Simulation summary

rev-vdW-DF2 predicts that CHCC(C)CC/Ru(10-11) has a closest C(ads)–Ru(surf) contact of 1.95 Å, a maximum C–C bond distance in the adsorbate of 1.46 Å and an internal C-H bond length of the adsorbate of 1.09 Å.